{"formula": "KInS", "sg": "Cmcm", "xc": "PET-MAD-S 1.6 (machine-learned potential)", "energy of formation [eV/atom]": -0.97}
{"formula": "AgIn2PS2", "sg": "No. 119", "xc": "DFT-PBEsol", "elastic constant C44 [GPa]": 25.20, "Poisson's ratio (Hill average)": 0.358, "longitudinal speed of sound in a polycrystal [km/s]": 4.292, "transverse speed of sound in a polycrystal [km/s]": 2.020, "elastic Debye temperature [K]": 233.4}
{"formula": "MgCN2", "sg": "No. 194", "xc": "WC", "calculated smallest direct gap [eV]": 4.038}
{"formula": "AgCu2Ti", "sg": "I-4m2", "xc": "RPA@r2SCAN", "energy of formation [eV/atom]": 0.06}
{"formula": "RhTeS2", "sg": "C2/m", "xc": "DFT-r2SCAN", "shortest distance from Rh to its first shell of neighbours [Å]": 2.375, "longest distance from Rh to its first shell of neighbours [Å]": 2.378}
{"formula": "ScHf3C2S2", "sg": "No. 156", "xc": "DFT-PBEsol", "remark": "without LO-TO splitting", "top optical phonon [cm-1]": 600}
{"formula": "Cu2HgSiSeS2Te", "sg": "No. 8", "xc": "DFT-HSE06", "lowest optical phonon at the zone centre (negative if imaginary) [cm⁻¹]": 22.76}
{"formula": "Nb2V3Fe", "sg": "No. 166", "case": "(0001) in-plane biaxial strain of -3%", "xc": "DFT-r2SCAN", "lattice constant a [Å]": 4.871, "lattice constant c [Å]": 12.31, "density [g/cm³]": 7.767, "mean distance to the nearest neighbour [Å]": 2.584, "shortest distance from Fe to its first shell of neighbours [Å]": 2.488, "longest distance from Fe to its first shell of neighbours [Å]": 2.488}